Computed values

formula; system; theory; remark; core-level Mo 3d5/2 binding energy (from the Fermi level, calibrated to one measured line) [eV]; core-level Mo 3d5/2 binding-energy shift (relative to the substrate's own line) [eV]; initial-state part of the Mo 3d5/2 shift (relative to the substrate's own line) [eV]; final-state (screening) part of the Mo 3d5/2 shift (relative to the substrate's own line) [eV]
(110) surface of molybdenum with a 2×1 superstructure of oxygen in threefold hollows at half-monolayer coverage; "surface Mo atom (bonded to 2 O and 10 Mo, and to C of the adsorbate; 1.1 Å below the adsorbate-free surface's top heavy atom) beside reacted GaMe3 (split into C2H6Ga (on O) and CH3 (on Mo)), surface concentration Γ = 0.89 nm⁻²"; r2SCAN ΔSCF on r2SCAN+rVV10 geometries; "its lab check passed, but had no case like this; other products may be lower"; 228.36; 0.46; 0.58; -0.12